At the DFT-r2SCAN level, tetragonal Ca2CsF7Na2 (I4/mmm) shows a mean Bader basin volume (Cs) of 33.5 Å³, a mean Bader basin volume (Na) of 8.1 Å³, a mean Bader basin volume (Ca) of 11.5 Å³ and a mean Bader basin volume (F) of 17.2 Å³.
At the DFT-r2SCAN level, orthorhombic Ag5GaSc6 (Cmmm) shows a volume of 20 Å³/atom.